Computed values

compound, case, method, remark, result
nitrogen vacancy in an O-excess (5.2 nm⁻²) stack of amorphous HfO2 between TiN(111) electrodes, "1.1 Å deep in the electrode from interface 1, site with 6 Ti nearest neighbours, areal density 8.6×10¹³ cm⁻²", LAK, one site in one model; includes a wider rearrangement of the stack; not checked against measurements, "formation energy at the metal gate Fermi level, chemical potential from N2 molecules 3.12 eV"
TiN(001)/a-ZrO2/TiN(001) stack with 5.2 excess O nm⁻² and an interstitial H, "8.1 Å from the electrode's outermost atomic layer at interface 1, in the amorphous ZrO2, 8.6×10¹³ cm⁻²", DFT-HSE06, one site in one model; includes a wider rearrangement of the stack; only one void was searched; not checked against measurements, "formation energy at the metal gate Fermi level, chemical potential from H2 molecules -0.01 eV"